DFT results

AMSET (on r2SCAN's bands) run on hexagonal In₄SeS₃ in P6₃/mmc, wavelength: 405, thickness: 500, diameter: 20, bias: 1.2, gap: HSE06, bands: semilocal finished: photodiode electron mobility μn = 414.1 cm2/V·s, hole drift mobility in the photodiode = 77.2 cm2/V·s
AMSET (on r2SCAN's bands) run on monoclinic CuBS₂ in Cc finished: photodiode electron mobility μn = 48.3 cm2/V·s, hole drift mobility in the photodiode = 36.8 cm2/V·s
AMSET (on r2SCAN's bands) run on monoclinic Y₃In₃Sb₂O₁₄ in C2/m, wavelength: 248, thickness: 2000, diameter: 50, bias: 3, gap: HSE06, bands: semilocal finished: photodiode electron mobility μn = 75.1 cm2/V·s, hole drift mobility in the photodiode = 5.8 cm2/V·s
AMSET (on HSE06's bands) run on orthorhombic BaZn₂As₂ in Pnma, wavelength: 940, thickness: 600, diameter: 5, bias: 1.2, gap: HSE06, bands: hse06 finished: photodiode electron mobility μn = 97.2 cm2/V·s, hole drift mobility in the photodiode = 94.8 cm2/V·s
AMSET (on HSE06's bands) run on trigonal Y₂MgCS₂ in P3̄m1, wavelength: 850, thickness: 600, diameter: 5, bias: 1.2, gap: HSE06, bands: hse06 finished: photodiode electron mobility μn = 142.6 cm2/V·s, hole drift mobility in the photodiode = 18.6 cm2/V·s
AMSET (on r2SCAN's bands) run on tetragonal Ce₂CdN₂Se₂ in P4₂/nmc finished: photodiode electron mobility μn = 0.3 cm2/V·s, hole drift mobility in the photodiode = 45.8 cm2/V·s
AMSET (on HSE06's bands) run on tetragonal CdZnGe₂As₄ in I4̄, wavelength: 850, thickness: 800, diameter: 10, bias: 2.8, gap: HSE06, bands: hse06 finished: photodiode electron mobility μn = 8922.6 cm2/V·s, hole drift mobility in the photodiode = 472.2 cm2/V·s
AMSET (on r2SCAN's bands) run on GaAl3N4 in Pmn21, wavelength: 193, thickness: 2000, diameter: 80, bias: 5, gap: HSE06, bands: semilocal finished: photodiode electron mobility μn = 792.2 cm2/V·s, hole drift mobility in the photodiode = 55.2 cm2/V·s